DFT results

rev-vdW-DF2//r²SCAN+rVV10 gives the reaction MoCl5 → MoCl4* + Cl* at a full inhibitor layer of (dimethylamino)trimethylsilane (bound by SiMe3(NMe2) + H* → SiC3H9* + C2H7N; 3.0 per nm²) on hydroxylated monoclinic ZrO2(-111), with 4.5 bridging OH per nm² (1.33 nm² cell) (remark: not checked against measurements; from a constrained structure, not a true saddle; the top may be a constrained point on the way into the layer) a transition-state energy (relative to the separated reactants) of 0.93 eV and a shift of the transition-state energy by the inhibitor (inhibited less uninhibited surface, each at its best site) of 3.41 eV.
r²SCAN+rVV10 gives the reaction O-[C4H12NSi]* + MoO2Br2 → O-MoOBr2(O[C4H12NSi])* at a full inhibitor layer of bis(dimethylamino)dimethylsilane (bound by SiMe2(NMe2)2 + H* → SiC4H12N* + C2H7N; 2.1 per nm²) on a-SiO2 with a surface OH coverage of 4.1 per nm² (slab cell with a surface area of 1.45 nm²) (remark: not checked against measurements; one patch of a glass that a learned potential made; the slab has a lower form) a transition-state energy (relative to the separated reactants) of 0.77 eV, an activation barrier (from the adsorbed state) of 1.62 eV and a reaction energy (from the separated reactants to the adsorbed products) of -0.31 eV.